First-principles data

## hexagonal Sc3Cu3SiGe2 [P-62m]
PET-OMAD-S (machine-learned potential) results
bulk modulus K: 108 GPa